{"formula": "Al4Pt4Y", "sg": "P63/mmc", "xc": "DFT (r2SCAN)", "net moment [μB/atom]": 0.00}
{"formula": "FeSiF6", "sg": "P-1", "xc": "r2SCAN+U", "remark": "the magnetic order is undecided", "net moment [μB/atom]": 0.00}